In2Hf5N3 (space group R-3m, No. 166) | N12 | E_form: -1.16 eV atom⁻¹
CaLaGeSn (space group Amm2, No. 38) | r²SCAN | E_form: -0.80 eV atom⁻¹
GaPt4Fe3 (space group Pmmm, No. 47) | r²SCAN | E_form: -0.40 eV atom⁻¹
CuSr2F8 (space group C2/m, No. 12) | PBEsol | E_form: -2.60 eV atom⁻¹
AgNiRhIr (space group Cmm2, No. 35) | PET-OMat-S (machine-learned potential) | E_form: 0.28 eV atom⁻¹
MnTaSe5 (space group P2_1/m, No. 11) | rVV10 (remark: not the ground state) | E_form: -0.49 eV atom⁻¹
Rh5Co (space group P-3m1) | optPBE-vdW | E_form: 0.03 eV atom⁻¹
CuNi2Co7 (space group P3m1, No. 156) | PBEsol | E_form: 0.02 eV atom⁻¹
V12Sn2SiGe (space group Fm-3) | PBEsol | E_form: -0.27 eV atom⁻¹
NbCo3Ni2 (space group P4/mmm) | GAM (remark: doubtful: it includes the strain energy of another functional's geometry) | E_form: 0.15 eV atom⁻¹
Zr2TiCrS8 (space group P-3m1) | MS0 (remark: doubtful: it includes the strain energy of another functional's geometry) | E_form: -1.31 eV atom⁻¹
CeK3P2S8 (space group P2_1/c, No. 14) | r²SCAN | E_form: -1.28 eV atom⁻¹
HfTlAg3S4 (space group P-43m, No. 215) | PET-OMAD-S (machine-learned potential) | E_form: -0.57 eV atom⁻¹
ZnSc2SnO6 (space group R3) | MACE-MPA-0 (machine-learned potential) | E_form: -2.65 eV atom⁻¹
PtCo2 (space group P-3m1, No. 164) | r²SCAN (remark: doubtful: it includes the strain energy of another functional's geometry) | E_form: 0.00 eV atom⁻¹
ZnSc6S2 (space group P-62m, No. 189), P-62m ordered phase, 67% dissimilar pairs | r²SCAN | E_form: -0.88 eV atom⁻¹
IrMn2O4 (space group P2/m, No. 10) | HSE06 | E_form: -1.29 eV atom⁻¹
Ga2In3BP6 (space group P3m1, No. 156) | r²SCAN | E_form: -0.21 eV atom⁻¹
Zr6SiP2 (space group P-62m, No. 189) | SevenNet-0 (machine-learned potential) | E_form: -0.93 eV atom⁻¹
Bi2Sc2Sb2Se9 (space group Cm, No. 8) | optB88-vdW (remark: doubtful: it includes the strain energy of another functional's geometry) | E_form: -0.83 eV atom⁻¹
In2AgSn2Co3 (space group R3m, No. 160) | BEEF-vdW (remark: doubtful: it includes the strain energy of another functional's geometry) | E_form: 0.21 eV atom⁻¹
Nb2Al2C3 (space group C2/m, No. 12) | PET-MAD-S 1.6 (machine-learned potential) | E_form: -0.14 eV atom⁻¹
Ni4VNb (space group Pmmn, No. 59) | vdW-DF-cx (remark: doubtful: it includes the strain energy of another functional's geometry) | E_form: -0.26 eV atom⁻¹
Y3Ta2N5O2 (space group I4/mmm) | MACE-MPA-0 (machine-learned potential) | E_form: -1.89 eV atom⁻¹